{"formula": "C16H4Cl4N4", "sg": "P-1", "case": "-0.5% equibiaxial strain in (010)", "xc": "evGW0@r²SCAN", "computed band gap E_g [eV]": 3.34}
{"formula": "GdCoIn5", "sg": "P4/mmm", "xc": "r2SCAN", "near-Fermi-level density of states (DOS, window half-width ≈ 0.2 eV) [states/eV per atom]": 0.342, "spin polarization ratio near the Fermi energy [%]": -7.34, "maximum local spin moment [Bohr magnetons]": 6.844}
{"formula": "PtSn4", "sg": "Ccce", "case": "+0.75% shear strain between [010] and [001]", "xc": "r2SCAN", "average distance from each atom to its closest neighbor [Å]": 2.801, "shortest Pt–neighbor distance in the first coordination shell [Å]": 2.801, "d_max from Pt to its first coordination shell [Å]": 2.818}
{"formula": "AuCoS2", "sg": "R-3m", "xc": "PBEsol", "modulus of rigidity (Hill average) [GPa]": 45.74, "Hill-averaged Young's modulus [GPa]": 122.5, "second-order elastic constant C11 [GPa]": 173.1, "second-order elastic constant C12 [GPa]": 69.18, "second-order elastic constant C13 [GPa]": 89.48}
{"formula": "C8H6I4", "sg": "P-1", "xc": "rVV10", "softest optical mode frequency at q = 0 (negative if unstable) [cm^-1]": 28.15}
{"formula": "SrNa2S2", "sg": "P-3m1", "case": "cell parameters taken from SrAg2S2", "xc": "r²SCAN50", "computed minimum direct band gap [eV]": 6.952}
{"formula": "Fe6IrSi", "sg": "R-3m", "xc": "PBEsol", "K_0 [GPa]": 211}
{"formula": "K2MnCl4Br2", "sg": "I4/mmm", "xc": "HSE06", "maximum local spin moment [Bohr magnetons]": 3.126}
{"formula": "TiCrAs2", "sg": "Pmc21", "case": "on the lattice of TiMoAs2", "xc": "PBEsol", "average distance from each atom to its closest neighbor [Å]": 2.470, "mean bond length between the Cr site and its 6 nearest neighbours [Å]": 2.516}
{"formula": "Pb3Cd3S2Te4", "sg": "P4mm", "xc": "LDA (VWN)", "near-Fermi-level density of states (DOS, window half-width ≈ 0.4 eV) [states/eV per atom]": 0.277}
{"formula": "zircon-type LuVO4", "xc": "PET-MAD-S 1.6+D3(BJ) (machine-learned potential)", "second-order elastic constant C44 [GPa]": 50.56, "Poisson's ratio ν_H in the Hill approximation": 0.328, "longitudinal sound velocity v_l (polycrystalline) [km s⁻¹]": 5.812, "S-wave velocity of the polycrystalline material [km s⁻¹]": 2.944, "Debye temperature Θ_D from the average sound velocity [K]": 421.8}
{"formula": "PdNi2Cd", "sg": "P4/mmm", "xc": "PBEsol+DMFT", "long-time d-shell moment in the paramagnet (maximum over sites) [Bohr magnetons]": 0.478, "largest instantaneous d-shell magnetic moment [Bohr magnetons]": 0.996, "quasiparticle mass enhancement 1/Z": 3.132}
{"formula": "RePtS3Se", "sg": "P3m1", "xc": "r²SCAN+rVV10", "formation enthalpy [eV per atom]": -0.34}
{"formula": "NiAu2In3", "sg": "P3m1", "xc": "PBEsol", "cell volume per atom [Å^3/atom]": 20.2}
{"formula": "Pd2CoNiSb8", "sg": "P-1", "xc": "BEEF-vdW", "near-Fermi-level density of states (DOS, window half-width ≈ 0.4 eV) [states/eV per atom]": 0.470}
{"formula": "Fe7Sn", "sg": "I4/mmm", "xc": "PBEsol", "near-Fermi-level density of states (DOS, window half-width ≈ 0.2 eV) [states/eV per atom]": 0.845, "spin polarization ratio near the Fermi energy [%]": -10.84, "maximum local spin moment [Bohr magnetons]": 2.442}
{"formula": "hexagonal PdTe", "xc": "r²SCAN-L", "near-Fermi-level density of states (DOS, window half-width ≈ 0.2 eV) [states/eV per atom]": 0.555, "mean magnitude of the group velocity on the Fermi surface [10⁵ m/s]": 5.352}
{"formula": "Ti2PdNiSi4", "sg": "Pm", "xc": "PET-OMat-S (machine-learned potential)", "modulus of rigidity (Hill average) [GPa]": 54.93, "Hill-averaged Young's modulus [GPa]": 147.0, "Poisson's ratio ν_H in the Hill approximation": 0.338, "longitudinal sound velocity v_l (polycrystalline) [km s⁻¹]": 6.329, "S-wave velocity of the polycrystalline material [km s⁻¹]": 3.133, "Debye temperature Θ_D from the average sound velocity [K]": 436.1}
{"formula": "Ti3Si2GeN8", "sg": "Cm", "case": "at a pressure of 10 GPa", "xc": "HSE06", "computed band gap E_g [eV]": 2.18}
{"formula": "MgPb3S3Se", "sg": "R3m", "case": "+3% equibiaxial strain in (0001)", "xc": "HSE06", "lowest photon energy hν with α ≥ 10 μm⁻¹ [eV]": 2.427, "reflectivity R(λ = 589 nm) [%]": 36.88, "refractive index n (λ = 589 nm)": 4.086, "k at 589 nm": 0.166, "refractive index n (λ = 193 nm)": 1.087, "k at 193 nm": 1.692}
{"formula": "Ta2Cr3Ru", "sg": "R-3m", "xc": "PBEsol+DMFT", "long-time d-shell moment in the paramagnet (maximum over sites) [Bohr magnetons]": 0.350, "largest instantaneous d-shell magnetic moment [Bohr magnetons]": 1.999, "quasiparticle mass enhancement 1/Z": 1.228}
{"formula": "Tl4Ga4Se7Te", "sg": "P3m1", "xc": "rev-vdW-DF2", "formation enthalpy [eV per atom]": -0.28}
{"formula": "TeAsI", "sg": "P2_1/m", "case": "+1.2% equibiaxial strain in (100)", "xc": "GLLB-SC", "CBM effective mass [m_0]": 0.27}
{"formula": "BTe", "sg": "Fmm2", "xc": "r²SCAN+rVV10", "remark": "doubtful", "harmonic average of the effective mass of holes over crystal directions [m_0]": 0.278}
{"formula": "Ru2NiPtSi2", "sg": "P4/mmm", "xc": "optB86b-vdW", "cell volume per atom [Å^3/atom]": 12.9}
{"formula": "Cs2SiCl5Br", "sg": "I4mm", "xc": "r2SCAN", "second-order elastic constant C13 [GPa]": 8.70, "second-order elastic constant C33 [GPa]": 17.36, "second-order elastic constant C44 [GPa]": 7.79, "Poisson's ratio ν_H in the Hill approximation": 0.272, "longitudinal sound velocity v_l (polycrystalline) [km s⁻¹]": 2.526, "S-wave velocity of the polycrystalline material [km s⁻¹]": 1.413}
{"formula": "TaW2C2", "sg": "P6_3/mmc", "xc": "LAK", "near-Fermi-level density of states (DOS, window half-width ≈ 0.2 eV) [states/eV per atom]": 0.489}
{"formula": "Mo2W5", "sg": "R-3m", "case": "cell parameters taken from Ta2W5", "xc": "PET-MAD-S 1.6 (machine-learned potential)", "second-order elastic constant C44 [GPa]": 107.3, "Poisson's ratio ν_H in the Hill approximation": 0.285, "longitudinal sound velocity v_l (polycrystalline) [km s⁻¹]": 4.625, "S-wave velocity of the polycrystalline material [km s⁻¹]": 2.534, "Debye temperature Θ_D from the average sound velocity [K]": 330.7}
{"formula": "HfNbPtS6", "sg": "P3m1", "case": "-4.5% equibiaxial strain in (0001)", "xc": "HSE06+D3(BJ)", "computed band gap E_g [eV]": 0.00}
{"formula": "Sc8Ru6CoRh", "sg": "Cmmm", "case": "[010] axis strained uniaxially by +4.5%", "xc": "PET-OMAD-S (machine-learned potential)", "cell volume per atom [Å^3/atom]": 16.0}
{"formula": "Mg4ZnCdO6", "sg": "C2", "case": "[010] axis strained by +2%, remaining dimensions unchanged", "xc": "GLLB-SC", "computed minimum direct band gap [eV]": 4.248}
{"formula": "SnGeBi4Te8", "sg": "Cm", "xc": "HSE06@PBE", "remark": "doubtful: the k-points may have missed a band edge, or a crossing of bands", "computed minimum direct band gap [eV]": 0.283}